Calculated properties

Task: estimate the PBEsol on HSE06 geometries result for a Vac_O center in argutite (GeO2) (charge +1, spin 1/2, about C2v symmetry, nucleus: O with 3 Ge at 1.88 to 1.91 Å, 1.88 Å from the atom with the most spin, mean of 2 alike) (remark: this charge is never the stable one).
Answer: isotropic ¹⁷O HFCC -24.2 MHz, axial component of the ¹⁷O hyperfine tensor, (A∥ − A_iso)/2 -3.49 MHz, nuclear quadrupole coupling constant of ¹⁷O 8.14 MHz and site spin magnetisation (Voronoi-cell integration) 0.024 electrons